First-principles data

Crystal  Space group  Theory  Remark  E<sub>mix</sub> (ref. Sn<sub>2</sub>Ge<sub>2</sub>SeTe<sub>3</sub> and Sn<sub>2</sub>Pb<sub>2</sub>SeTe<sub>3</sub>, both R3m) [meV/atom]
Sn4Pb3GeSe2Te6  Pm  r²SCAN  doubtful: it includes the strain energy of another functional's geometry  7.941
Sn<sub>2</sub>PbGeSeTe<sub>3</sub>  No. 6  LDA  doubtful: it includes the strain energy of another functional's geometry  12.10
Sn<sub>4</sub>PbGe<sub>3</sub>Se<sub>2</sub>Te<sub>6</sub>  No. 6  HSE06  doubtful: it includes the strain energy of another functional's geometry  -0.797